Simulation summary

Compound & Space group & System & Method & Remark & EA [eV] & observed \\
\hline
VPb$_2$YO$_6$(010) surface & Amm2, no. 38 & 6.2 Å thick layer & vdW-DF & - & 2.6 & - \\
chalcopyrite magnesium silicon arsenide(110) surface & - & 10.5 Å thick layer & HSEsol & - & 4.2 & - \\
rhombohedral indium sesquioxide(0001) surface & - & 7.3 Å thick layer & GGA-PBEsol & - & 5.2 & In2O3 (Ia-3): electron affinity 4.45 eV \\
Ga2SeS & R3m & sheet, 1 layer & revPBE+D3(BJ)+SOC & doubtful & 3.5 & - \\
chalcopyrite AGS(110) surface & - & 4.1 Å thick layer & GGA-PBEsol & - & 3.9 & - \\
wurtzite magnesium monoxide(10$\bar{1}$0) surface & - & 11.4 Å thick layer & HSE & - & 2.2 & MgO (Fm-3m): electron affinity 0.85 eV \\
3C-SiC & F-43m & (110) surface, 6.2 Å film, hydrogen-capped & PBE0@PBE & - & 2.0 & - \\
CdHgTe2 & P3m1 & (11-20) surface, 9.2 Å film & rSCAN & - & 4.1 & - \\